1. Ba2LaPd4Sn3 (space group P-4m2), neutral Pd vacancy (site 3 of 3), 30-atom cell: HSE03 density of states within about 0.4 eV of the Fermi level 0.546 states/eV per atom